{"formula": "Ta2TiSi2C5", "sg": "P3m1", "case": "-3% biaxial strain in the (11-20) plane", "xc": "PBEsol", "density of states within about 0.2 eV of the Fermi level [states/eV per atom]": 0.277, "energy relative to the unstrained cell [meV/atom]": 25.45, "mean in-plane stress, positive in tension [GPa]": -10.57}
{"formula": "Cu2HfS3", "sg": "P21/m, No. 11", "xc": "PBEsol", "formation energy [eV/atom]": -0.92}
{"formula": "RbRhF6", "sg": "R-3m, No. 166", "xc": "PBEsol", "remark": "doubtful: two programs disagree under PBEsol", "formation energy [eV/atom]": -1.88}
{"formula": "W2Mo2Si7Ge", "sg": "I4mm", "case": "at 1.5 GPa", "xc": "PET-MAD-S 1.6 (machine-learned potential)", "volume [Å³/atom]": 13.4}
{"formula": "VMo", "sg": "Pm-3m, No. 221", "xc": "PET-OMAD-S (machine-learned potential)", "remark": "without LO-TO splitting", "highest zone-center phonon frequency [cm-1]": 301}
{"formula": "Rb4Li2BiSb", "sg": "Amm2, No. 38", "case": "-1.5% uniaxial strain along [001]", "xc": "HSE12", "volume [Å³/atom]": 40.3}
{"formula": "Mg2SeTe", "sg": "R-3m, No. 166", "case": "-0.5% uniaxial strain along [1-100]", "xc": "optB88-vdW", "energy relative to the unstrained cell [meV/atom]": 0.180, "uniaxial stress, positive in tension [GPa]": -0.480}
{"formula": "RuCu2Ag", "sg": "F-43m, No. 216", "xc": "LDA (VWN)", "density of states within about 0.2 eV of the Fermi level [states/eV per atom]": 1.285, "mean Fermi velocity [10⁵ m/s]": 1.409, "spin polarisation near the Fermi level [%]": -68.01, "largest spin moment on one atom [μB]": 0.955}